DFT (PBE) predicts that TiPtGe (F-43m, #216) (at the lattice parameters of HfPtGe) (remark: without LO-TO splitting) has a highest Γ-point phonon frequency of 193 cm⁻¹.